crystal, space group, theory, result
monoclinic Ni7V2O11 (nickel vanadium oxide), No. 8, r²SCAN+U, density ρ 5.86 g/cm3; energy above the convex hull of competing phases 56 meV atom⁻¹
tetragonal CsAuI2 (cesium gold iodide), No. 121, r²SCAN+rVV10, density ρ 5.63 g/cm3; energy above the convex hull of competing phases 63 meV atom⁻¹; atomization energy per atom 2.77 eV/atom
orthorhombic LuNiSi2 (lutetium nickel silicide), No. 63, PBE, density ρ 7.65 g/cm3; energy above the convex hull of competing phases -27 meV atom⁻¹; atomization energy per atom 5.29 eV/atom; electronic density of states at the Fermi level N(EF) 0.35 per eV per atom
hexagonal Mn3SbTe2, No. 194, r2SCAN, density ρ 6.31 g/cm3; atomization energy per atom 3.19 eV/atom; electronic density of states at the Fermi level N(EF) 0.274 per eV per atom